compound & symmetry & system & method & result \\
\hline
Na2(NH3)2B12H12 & P-3m1 & (10-10) surface, ending in H over H and NaN & r²SCAN+rVV10 & outer atoms move out from slab middle (H) 0.04 Å \\
(011)-oriented La$_{4}$C$_{2}$Br$_{5}$ surface & Immm & top layer a half layer of Br, then Br and La & r²SCAN+rVV10 & outer atoms move out from slab middle (Br) -0.09 Å \\
(0001)-oriented Ge$_{2}$O$_{3}$ surface & R$\bar{3}$ & top layer Ge, then 3 O & r²SCAN+rVV10 & outer atoms move out from slab middle (Ge) 0.01 Å \\
(110)-oriented ordered Zr$_{0.5}$Ti$_{0.5}$N surface & P4/mmm & top layer ZrTiN$_{2}$, then ZrTiN$_{2}$ & r²SCAN & outer atoms move out from slab middle (Zr) -0.06 Å; outer atoms move out from slab middle (Ti) -0.24 Å \\
Nb4CoP & P4/mcc & (101) surface, ending in 2 Nb over CoP & r²SCAN & outer atoms move out from slab middle (Nb) -0.20 Å \\
Zr5Ge3 & P63/mcm & (0001) surface, ending in half a plane of Zr over Zr3Ge3 & r²SCAN & outer atoms move out from slab middle (Zr) -0.07 Å \\
Ba3Ta2O8 & R-3m & (0001) surface, ending in Ba over 3 O & r²SCAN & outer atoms move out from slab middle (Ba) -0.19 Å \\
(51$\bar{1}$)-oriented Ca$_{5}$MnO$_{6}$ surface & C2/m & top layer Ca$_{5}$MnO$_{6}$, then Ca$_{5}$MnO$_{6}$ & r²SCAN+U & outer atoms move out from slab middle (O) -0.05 Å; outer atoms move out from slab middle (Ca) 0.00 Å; outer atoms move out from slab middle (Mn) -0.21 Å \\
(201)-oriented Pr$_{2}$Pd$_{2}$In surface & P4/mbm & top layer Pd, then Pr & r²SCAN & outer atoms move out from slab middle (Pd) -0.23 Å \\
(001)-oriented BaAl$_{2}$Se$_{4}$ surface & Cccm & top layer a half layer of Ba, then Se & r²SCAN+rVV10 & outer atoms move out from slab middle (Ba) -0.54 Å \\
(110)-oriented La$_{2}$Zr$_{2}$O$_{7}$ surface & C2/m & top layer O, then O and La & r²SCAN & outer atoms move out from slab middle (O) -0.19 Å \\
Cd3Tl2Sb3 & C2/m & (010) surface, ending in Cd3Tl2Sb3 over Cd3Tl2Sb3 & r²SCAN+rVV10 & outer atoms move out from slab middle (Tl) -0.10 Å \\
Ti5CN4 & Immm & (010) surface, ending in Ti5CN4 over Ti5CN4 & r²SCAN & outer atoms move out from slab middle (Ti) -0.11 Å; outer atoms move out from slab middle (C) 0.07 Å; outer atoms move out from slab middle (N) 0.03 Å \\
(110)-oriented zircon-type YAsO$_{4}$ surface & I4$_{1}$/amd & top layer 2 O, then YAs & r²SCAN & outer atoms move out from slab middle (O) 0.05 Å \\
(10$\bar{1}$0)-oriented Y$_{7}$Rh$_{3}$ surface & P6$_{3}$mc & top layer Y, then 2 Y & r²SCAN & outer atoms move out from slab middle (Y) -0.03 Å \\
(001)-oriented Ba$_{2}$Cd$_{2}$Sb$_{3}$ surface & C2/m & top layer Ba, then Sb & r²SCAN+rVV10 & outer atoms move out from slab middle (Ba) -0.18 Å \\